Calculated properties

rev-vdW-DF2//r2SCAN+rVV10 run on InP(110) surface carrying 1.4 adsorbed bromine atoms per nm², with no adsorbates beforehand, reaction HBr(g) → Br(surface) + 1/2 H2(g), 1.47 nm² supercell (remark: r2SCAN+rVV10 missed its lab check on metals) finished: coverage-averaged reaction energy, 0 → this coverage = -0.90 eV
HSE06-D3(BJ)//r2SCAN+rVV10 run on low-cristobalite SiO2(101) carrying 4.9 single (Q³) SiOH groups per 100 Å², reaction O-SiH2(NEt2)* + OH → O-SiH2(NEtCHMe)* + H2O (hydrogen abstraction by a radical; following O-H* + SiH2(NEt2)2 → O-SiH2(NEt2)* + HNEt2; the grafted Si is bonded to one O of the surface), cell area 1.63 nm² finished: computed thin-slab band gap including surface states before the reaction = 6.03 eV, vacuum-referenced highest occupied level of the unreacted slab = -6.91 eV, E_LUMO − E_vac of the slab before reaction = -0.88 eV, computed E_gap (thin slab, incl. surface states, after reaction, any gas product removed) = 3.10 eV, highest occupied level of the slab relative to the vacuum level after the reaction and removal of any gaseous product = -4.31 eV, vacuum-referenced LUMO level of the slab after the step and desorption of any gaseous product = -1.22 eV
transition-state theory with Eckart tunneling on ωB97M-V//ωB97X-D3(BJ) run on the gas-phase ligand exchange Sn(N(CH3)2)4 + BH3 → SnH(N(CH3)2)3 + BH2N(CH3)2 (remark: not checked against measurements; in ωB97M-V at 300 °C it's limited by collisions, so only an upper bound; overstated, as the saddle lies below the reactants) finished: log₁₀ reaction probability per collision (100 °C, high-pressure limit) = 0.0, log₁₀ reaction probability per collision (200 °C, high-pressure limit) = 0.0, log₁₀ reaction probability per collision (300 °C, high-pressure limit) = 0.0, log₁₀ reaction probability per collision (400 °C, high-pressure limit) = 0.0
HSE06 ΔSCF on r2SCAN+rVV10 geometries run on aminated monoclinic HfO2(001), with 3.8 bridging NH2 and 3.8 bridging OH per nm², surface Hf atom (bonded to 5 O and N, and to O of the adsorbate; 1.2 Å below the adsorbate-free surface's top heavy atom) beside intact adsorbed EtOH, coverage 0.95 per nm² (remark: its lab check passed, but had no case like this; the surface is metastable, as it has a lower form; its calibration, in a metal, may not carry over; less sure for a transition metal in a compound) finished: Hf 4f7/2 core-level binding energy (CLBE, from the surface's pre-adsorption vacuum level, aligned to one measured peak) = 20.62 eV
RPBE//r2SCAN+rVV10 run on amorphous Si3N4 substrate covered with NH2 at 4.3 per nm² and NH at 4.3 per nm², etch step (*N)2(*NH)Si(NH2) + HF(g) → (*N)(*NH)SiF(NH2) + *NH (HF breaking the Si-N back bond (to *N), with a neighbouring group of the surface as the proton's relay), at the Si atom initially coordinated to four N atoms at 1.71, 1.71, 1.81 and 1.85 Å, breaking the 1.85 Å bond, 1.16 nm² supercell (remark: not checked against measurements; its edge-sharing tetrahedra may be unusually reactive; one patch of a glass that a learned potential made; one site of one small amorphous model; the surface is metastable, as it has a lower form) finished: reaction energy ΔEr (product relative to isolated reactants) = -1.73 eV
r2SCAN+rVV10 + harmonic transition-state theory on rescaled r2SCAN geometries and vibrations run on TiRu (space group Pm-3m), migration of the chlorine interstitial, in 1 bar HCl + 1 bar H2, dilute limit assumed, compound phases excluded (remark: not checked against measurements) finished: common logarithm of the permeability coefficient in atoms per metre per second at 100 °C = -81.0, common logarithm of the permeability coefficient in atoms per metre per second at 400 °C = -37.3, common logarithm of the permeability coefficient in atoms per metre per second at 800 °C = -16.9
LAK on r2SCAN geometries run on amorphous mixed oxide of indium, gallium and zinc in the atomic proportions 1:2:1, O atom (bonded to 3 Ga at 1.83 to 2.03 Å), melt-quench model no. 8, without defects (remark: such values missed their lab check; a learned potential made the glass) finished: ¹⁷O quadrupolar coupling constant C_Q = 5.50 MHz
rev-vdW-DF2 run on bare Si(100), with buckled dimers (p(2×2)), band of the C-H stretch of CH3 bonded to N (the lower in wavenumber of 2 such; one mode per cell) at the reacting site after the step HfCp(NMe2)3 → Hf(C5H5)(NMe2)2* + NMe2*, 1.2 nm² cell (remark: not checked against measurements; the product may have lower forms) finished: out-of-plane IR intensity per cell = 0.1 km/mol
PBEsol run on Ruddlesden-Popper Sr4Ti3O10 with 1 Ba for Sr in 2 formula units, stress-free, space group Amm2, the ideal Ruddlesden-Popper cell's axes a ≤ b (remark: not checked against measurements) finished: lattice constant a = 3.903 Å, b-axis lattice constant = 3.903 Å, c-axis lattice constant = 28.071 Å, cell volume per formula unit = 213.78 Å3, mean octahedron–anion–octahedron bond angle = 178.7 deg
r2SCAN run on amorphous In-Ga-Zn oxide (In:Ga:Zn = 2:3:1), O atom (bonded to 2 In and 1 Ga; 3.10 Å from the defect) at an O vacancy holding one H (charge +1; as H on metal; the missing O was bonded to 2 In and 2 Ga; nearest metals Ga at 1.9 Å, In at 2.3 Å, Ga at 2.5 Å, In at 2.8 Å and Ga at 3.6 Å) (remark: such values missed their lab check; a learned potential made the glass) finished: ¹⁷O quadrupolar coupling constant C_Q = 4.81 MHz, quadrupolar asymmetry parameter ηQ = 0.69
DD-RSH-CAM run on Al3InAs4 (space group P-43m), aluminum-site iron, ordered phase of the alloy (remark: this method missed its lab check on levels) finished: ZPL energy for electron capture by the 0 charge state = 1.60 eV, Franck-Condon shift dFC for capture of an electron by a center of charge 0 = 0.14 eV, mean energy of the phonons coupled to electron capture by a center of charge 0 = 35 meV, lower bound on the Huang–Rhys factor S for electron capture in charge state 0 = 3.9, classical activation energy for non-radiative electron capture by a centre of charge 0 = 3.92 eV, luminescence band maximum for radiative capture of an electron by the defect with charge 0 = 1.46 eV
ωB97M-V/SMD//B3LYP-D4 run on aqueous cleavage of the Si-P bond of SiH2(OH)-PH2 (a cluster model of phosphorus-doped silicon) by acid hydrolysis with H3O⁺, 3 extra explicit H2O, [etchant] = 1 M, direct route, no adduct (remark: this method missed its lab check; probably too high, as the hydronium must stay beside the bond) finished: electronic complexation energy (reactant complex minus separated reactants) = -28.9 kJ mol⁻¹, H-transfer TS1 electronic energy relative to the reactant asymptote = 27.4 kJ mol⁻¹, electronic energy of the intermediate relative to separated reactants, bond intact = -0.6 kJ mol⁻¹, product complex (PC) electronic energy relative to infinitely separated reactants = -88.4 kJ mol⁻¹
r2SCAN run on amorphous mixed oxide of indium, gallium and zinc in the atomic proportions 1:3:6, O atom (bonded to 1 Ga and 3 Zn; 2.80 Å from the defect) at an O vacancy holding one H (charge +1; as H on metal; the missing O was bonded to 1 Ga and 3 Zn; nearest metals Zn at 1.6 Å, Ga at 2.3 Å, Zn at 2.5 Å, Ga at 3.0 Å and Zn at 3.2 Å) (remark: not checked against measurements; a learned potential made the glass; without the cell's charged background, about 0.2 eV higher per unit of positive charge; with the core hole its sign may differ) finished: initial-state O 1s binding energy relative to the average for oxygen in the defect-free film = 0.34 eV, O 1s BE shift (initial state only, same atom, defective minus pristine) = -0.05 eV
RPBE//rev-vdW-DF2 run on the reaction RhCl(PF3)2* + Al* → Rh(PF3)2* + AlCl* on Rh(111) precovered with 11.4 Al per nm², 1.57 nm² cell (remark: the surface itself rearranges; the layer rearranges into a lower form than its reference; an adsorbed state may be short-lived; it may split as it lands; the layer has a lower arrangement that the search missed; the layer rearranges into a higher form than its reference, and a lower one may exist; the search may have missed a lower arrangement of the layer; no saddle, as the path falls straight to the products) finished: top of the proposed energy profile, referenced to the individually adsorbed reactants = 0.13 eV
HSE06 run on gadolinium- and titanium-doped Pca2_1 Hf0.5Zr0.5O2 with the two dopants on 6.25% and 3.12% of the cation sites respectively and 1.56% of the O sites vacant for charge compensation, zero external stress, random alloy modelled by one Zr15Hf14Gd2TiO63 SQS (remark: not checked against measurements) finished: mean electronic dielectric constant = 4.52
B3LYP-D4/C-PCM run on first transition state in the aqueous cleavage of the Al-O bond of Al(OH)2(H2O)-OAl(OH)2(H2O) (a cluster model of Al2O3) by acetic acid, 3 further explicit waters, etchant at 1 mol/L, a path on which the metal first binds the new group; at this point: Al-O forms finished: Al–O distance to the leaving group = 1.812 Å, imaginary frequency magnitude = 75 cm^-1, forming Al–O bond distance = 2.550 Å, bond angle between the attacking and departing groups = 80 deg
PBEsol on HSE06 geometries run on w-AlN, aluminum-site gallium paired with aluminum-site calcium, charge +1, spin 1, about C1 symmetry, nucleus: Ga with 4 N at 1.92 to 1.95 Å, part of the defect, 1.95 Å from the atom with the most spin finished: nuclear quadrupole coupling constant (NQCC) of gallium-69 = 15.7 MHz, N↑ − N↓ in the atom's Voronoi cell = -0.002 electrons
r2SCAN+rVV10 run on shorted thin-film capacitor of wurtzite-structured Ga0.67Sc0.33N(0001) with Al-terminated NiAl(001) as top and bottom electrodes, abrupt-interface single-domain slab with 8 cation planes, minority cations forming ordered zigzag chains, film lattice imposed in plane on CsCl-type NiAl (remark: not checked against measurements) finished: minimum in-plane principal strain applied to the electrode to match the film (positive for tension) = 0.2 %, algebraically larger principal strain of the electrode made commensurate with the film (compression negative) = 4.1 %
HSE06 run on 3C-GaP, manganese in an interstitial position (remark: a lower state may be missing; this method missed its lab check on levels) finished: PL band width W(300 K) for hole capture by the +1 state = 0.26 eV
rev-vdW-DF2 run on H loss from SiH3N(CH3)2* to give SiH2N(CH3)2* and H* on the Si-terminated (110) facet of Mo3Si already carrying 16.3 O adatoms per nm², supercell area of 1.35 nm² (remark: this method missed its lab check on clean surfaces' barriers; the surface itself rearranges; counts from the reactant's rearranged layer; the top may be too high, as its layer is in a higher form than the reactant's; the search may have missed a lower arrangement of the layer; may include a further rebuilding of the surface; it binds differently on the clean surface) finished: coverage-induced shift of the transition-state energy from its clean-surface value, both relative to the gas phase = 1.25 eV
r2SCAN on r2SCAN+rVV10 geometries run on Ga2O3 glass, one Ne atom, at one cell's bottleneck, in a ring of 5 Ga and 5 O atoms, centred 1.47 Å from the nearest atom of the undisturbed glass, closest contact Ne to O 2.34 Å (remark: not checked against measurements; a learned potential made the glass; bonds of the glass change) finished: Ea for permeation (highest transition state on the easiest route through the glass vs. the free gas) = 2.16 eV, percolation barrier for diffusion through the glass, measured from the deepest site = 1.65 eV
transition-state theory on PBEsol with r2SCAN+rVV10's prefactor run on Al monomer at a close-packed step on Ir(100) (remark: the same calculation in r2SCAN+rVV10 missed its lab check on barriers) finished: rate constant k(25 °C) per path for hops along the step's lower edge = 0.91 s⁻¹, rate constant k(100 °C) per path for hops along the step's lower edge = 360 s⁻¹, rate constant k(250 °C) per path for hops along the step's lower edge = 330000 s⁻¹, rate constant k(400 °C) per path for hops along the step's lower edge = 1.5e+07 s⁻¹
DD-PBE0 on HSE06 geometries run on alpha-Al2O3 (space group R-3c), tantalum in an interstitial position, charge +1, spin 1, about S6 symmetry, nucleus: Al with 6 O at 1.82 to 2.01 Å, 2.87 Å from the atom with the most spin, mean of 6 alike (remark: the sign means little, as η is near 1) finished: ²⁷Al CQ = 3.31 MHz
HSE06 run on self-trapped holes (a peroxide at charge +2) in amorphous Ga-Zn oxide (Ga:Zn = 1:5) (remark: a learned potential made the glass; not checked against measurements, and a related check on crystals missed) finished: standard deviation of the transition level ε(+2/0) over sites at the valence band maximum = 0.20 eV, standard deviation of the (+2/0) charge transition level above the VBM, across sites at the top of the valence band = 0.20 eV
rev-vdW-DF2 run on N2H4 adsorbed on Br-precovered Mo(321) with 6.3 Br atoms per nm², supercell area of 1.11 nm² finished: shortest N-Mo distance (adsorbate N, surface Mo) = 2.27 Å, r(N–H) within the adsorbate = 1.03 Å, N-N bond length of the adsorbed species = 1.47 Å
G0W0@ωB97X-D3(BJ)//ωB97X-D3(BJ) run on gaseous IrCl2(OH), name: dichloro(hydroxo)iridium (remark: not checked against measurements; a ground state's spin is unsure) finished: ionization energy of occupied level 1, counted from the highest, degenerate levels grouped = 9.3 eV, ionization energy of occupied level 2, counted from the highest, degenerate levels grouped = 9.6 eV, ionization energy of occupied level 3, counted from the highest, degenerate levels grouped = 12.0 eV, ionization energy of occupied level 4, counted from the highest, degenerate levels grouped = 12.5 eV, ionization energy of occupied level 5, counted from the highest, degenerate levels grouped = 12.9 eV, ionization energy of occupied level 6, counted from the highest, degenerate levels grouped = 13.1 eV
r2SCAN run on hexagonal BN, hydrogen in an interstitial position paired with a nitrogen-on-boron antisite, at the measured lattice, charge +1, atom: B with 3 N at 1.43 to 1.47 Å, 2.5 Å from the defect finished: QTAIM atomic charge of B in the ground state = 2.22 e, Δq_Bader(B) relative to the pristine bulk = 0.00 e
rev-vdW-DF2 run on Mg_Mo in MoSi2(10-11) (hexagonal, Si termination, site depth 1.2 Å), optimized geometry has Mg off its nominal site finished: z(Mg) − z(top atoms of clean surface) = -0.16 Å, Mg offset from the lattice site = 1.12 Å, shortest Mg–Si distance = 2.67 Å, shortest Mg–Mo distance = 3.17 Å, Bader effective charge of Mg = 1.42 e, greatest distance moved by a host atom = 0.37 Å
ωB97X-D3(BJ) run on product-side complex along the gas-phase abstraction path from Nb(CH3)3Cl2 + OH to Nb(CH2)(CH3)2Cl2 + H2O, multiplicity: doublet finished: molar entropy at 298 K and 1 bar referenced to the isolated reactants = -128.0 J/(mol K), length of the additional Nb-O bond between the two reactants = 2.41 Å, order of the additional niobium-oxygen bond between the two reacting species from Mayer analysis = 0.30, sum of Hirshfeld charges on the atoms of the first reactant = 0.01 e, spin density summed over the first reactant's atoms = 1.00
r2SCAN+rVV10 run on W(110) (clean surface), surface W atom (bonded to 10 W, and to Cl of the adsorbate; level with the adsorbate-free surface's top heavy atom; one of 8 alike) beside reacted SnCl4 (split into Sn (on W) and 4 × Cl (on W)), adsorbate coverage of 0.88 per nm² (remark: other products may be lower) finished: shortest W–W bond = 2.67 Å, W-W bond length (max) = 3.19 Å, bond length between surface W and adsorbate Cl = 2.46 Å
LC-ωPBE-D3(BJ)/SMD//B3LYP-D4 run on breaking of the silicon-silicon bond in Si(SiH3)(OH)2-SiH3 (a molecular model of silicon) by the F⁻ ion in water, associative attack at 1 molar etchant, with 6 more water molecules included explicitly (remark: this method missed its lab check) finished: activation free energy at 25 °C (largest rise from the reactants or any earlier minimum) = 55.7 kJ mol⁻¹, log10 of the per-bond transition state theory rate in s⁻¹ at 25 °C in 1 M etchant = 3.0
r2SCAN run on C diffusion along the coincidence interface of Ru(0001) with Ti-terminated TiN(111), matched at 16:13 surface cells, rotated by 13.9°, TiN strained by 0.3% and 0.3% (remark: this method missed its lab check; an idealized interface) finished: segregation energy from the Ru lattice interior, most stable bulk site as reference (negative = stable segregation) = -2.02 eV